Q: What does BLYP give for Nb incorporated on the Hf sublattice (13-fold site) in Hf6RhSn2 [P-62m] (sublattice concentration 1/18)?
A: The N(E) within ~0.4 eV of E_F is 0.840 states/eV per atom.

Q: What does r2SCAN+D3(BJ)-ATM give for a neutral In-on-Rh antisite in MgRh2In [P4/mmm] (32 atoms per supercell)?
A: The N(E) within ~0.4 eV of E_F is 0.255 states/eV per atom.

Task: estimate the r2SCAN+D3(BJ)-ATM+SOC result for the neutral Al vacancy in LaPd5Al2 [I4/mmm] (32 atoms per supercell).
Answer: N(E) within ~0.4 eV of E_F 0.309 states/eV per atom

Task: estimate the MS2 result for Ti incorporated on the W sublattice (site 3 of 5) in V2W5C2N5 [P3m1] (x_Ti = 20%).
Answer: N(E) within ~0.4 eV of E_F 0.437 states/eV per atom

Q: What does LDA give for Ca2AuAg [Fm-3m]?
A: The N(E) within ~0.4 eV of E_F is 0.629 states/eV per atom.

Q: What does r2SCAN give for the neutral Ru vacancy (6-fold site) in Ta6Ru7 [R-3m] (52 atoms per supercell)?
A: The N(E) within ~0.4 eV of E_F is 1.066 states/eV per atom.

Task: estimate the LDA result for Ti2SnS4Te2 [Cm].
Answer: N(E) within ~0.4 eV of E_F 0.332 states/eV per atom

Task: estimate the HSEsol result for MgSc5Ni6 [Immm].
Answer: N(E) within ~0.4 eV of E_F 0.494 states/eV per atom

Q: What does PBEsol give for La3YCo2In2 [Cm]?
A: The N(E) within ~0.4 eV of E_F is 0.772 states/eV per atom and the enthalpy of mixing ΔH_mix from the Cmcm end members La2CoIn and Y2CoIn is -1.079 meV atom⁻¹.

Task: estimate the r2SCAN result for Fe3CoB2 [Fmm2].
Answer: N(E) within ~0.4 eV of E_F 0.534 states/eV per atom, spin polarization around the Fermi energy -54.76 %, largest on-site spin moment 2.566 Bohr magnetons and enthalpy of mixing ΔH_mix from the I4/mcm end members Fe2B and Co2B -5.255 meV atom⁻¹

Task: estimate the r2SCAN result for CaAl4 [I4/mmm].
Answer: N(E) within ~0.4 eV of E_F 0.302 states/eV per atom

Q: What does r2SCAN-L give for Ni substituting for Co in Ru5Co [P-3m1] (16.7% Ni)?
A: The N(E) within ~0.4 eV of E_F is 0.918 states/eV per atom, the spin polarization around the Fermi energy is -5.77 % and the largest on-site spin moment is 1.369 Bohr magnetons.

Task: estimate the HSE06 result for Pb incorporated on the Pt sublattice (next to 11 Fe and 1 Mn) in MnFe8Pt3 [P2/m] (sublattice concentration 1/6) (remark: not the ground state).
Answer: N(E) within ~0.4 eV of E_F 0.308 states/eV per atom, spin polarization around the Fermi energy -40.37 %, total spin moment per cell 57.58 Bohr magnetons and largest on-site spin moment 3.967 Bohr magnetons

Q: What does PBEsol give for Ag9ZnAl2 [P4/mmm]?
A: The N(E) within ~0.4 eV of E_F is 0.291 states/eV per atom.

Task: estimate the HSE06 result for Pd6Bi5AsSb2 [P1] (middle pair).
Answer: N(E) within ~0.4 eV of E_F 0.379 states/eV per atom

Task: estimate the PBEsol result for Cu incorporated on the Ir sublattice (site 2 of 2) in V3MnIr4 [Cmmm] (sublattice concentration 1/16) (remark: doubtful).
Answer: N(E) within ~0.4 eV of E_F 0.920 states/eV per atom, spin polarization around the Fermi energy 0.20 %, total spin moment per cell 2.09 Bohr magnetons and largest on-site spin moment 1.753 Bohr magnetons

Q: What does PBEsol give for Sc5GaTe4 [I4/m]?
A: The N(E) within ~0.4 eV of E_F is 0.500 states/eV per atom.

Q: What does HSE06 give for the neutral Ir vacancy (next to 5 Ir and 7 Rh) in Ir2Rh3 [P-1] (30 atoms per supercell)?
A: The N(E) within ~0.4 eV of E_F is 0.838 states/eV per atom.

Q: What does r2SCAN+rVV10 give for the neutral Ga self-interstitial in AuGa2Se4 [P-42m] (28 atoms per supercell)?
A: The N(E) within ~0.4 eV of E_F is 0.228 states/eV per atom.

Q: What does PBEsol give for neutral H at an interstitial site in MgHfNi4 [F-43m] (24 atoms per supercell)?
A: The N(E) within ~0.4 eV of E_F is 0.729 states/eV per atom.

Task: estimate the r2SCAN result for La6ZrO12 [R-3].
Answer: N(E) within ~0.4 eV of E_F 1.039 states/eV per atom

Task: estimate the r2SCAN result for Bi incorporated on the Sn sublattice (site 2 of 2) in CuGaSn2O6 [R3] (sublattice concentration 1/8).
Answer: N(E) within ~0.4 eV of E_F 0.439 states/eV per atom

Task: estimate the WC result for NbAu2 [P6/mmm].
Answer: N(E) within ~0.4 eV of E_F 0.372 states/eV per atom

Task: estimate the TM result for a neutral Nb-on-Sr antisite in Sr2TaNbO6 [P4/mmm] (40 atoms per supercell).
Answer: N(E) within ~0.4 eV of E_F 0.236 states/eV per atom

Q: What does PBEsol give for Pd4Pt4Zn3 [Cm]?
A: The N(E) within ~0.4 eV of E_F is 0.797 states/eV per atom and the enthalpy of mixing ΔH_mix from the C2/m end members Pd8Zn3 and Pt8Zn3 is -11.38 meV atom⁻¹.

Q: What does HSE12s give for P incorporated on the C sublattice in Zr3AlC2 MAX phase (sublattice concentration 1/12)?
A: The N(E) within ~0.4 eV of E_F is 0.231 states/eV per atom.

Q: What does PBEsol give for a neutral Bi-on-Fe antisite in Ba3Fe2BiO9 [P-3m1] (30 atoms per supercell)?
A: The N(E) within ~0.4 eV of E_F is 0.271 states/eV per atom, the spin polarization around the Fermi energy is -54.42 %, the total spin moment per cell is 9.822 Bohr magnetons and the largest on-site spin moment is 2.740 Bohr magnetons.

Q: What does r2SCAN give for Zr incorporated on the Ti sublattice (5-fold site) in Ti2Ge [P4/nmm] (sublattice concentration 1/16)?
A: The N(E) within ~0.4 eV of E_F is 0.842 states/eV per atom.

Q: What does r2SCAN give for CaLaPt4In2 [P-6m2]?
A: The N(E) within ~0.4 eV of E_F is 0.406 states/eV per atom.

Q: What does PBEsol give for As substituting for P (next to 3 Ir and 6 Mg) in MgIrP [P-62m] (16.7% As)?
A: The N(E) within ~0.4 eV of E_F is 0.282 states/eV per atom.

Q: What does TM give for Ti2MnRh2AuGa2 [P-4m2]?
A: The N(E) within ~0.4 eV of E_F is 0.440 states/eV per atom.

Q: What does HSE06 give for Hf substituting for Zr (15-fold site) in Zr3AlS [Cmcm] (1 in 18)?
A: The N(E) within ~0.4 eV of E_F is 0.486 states/eV per atom.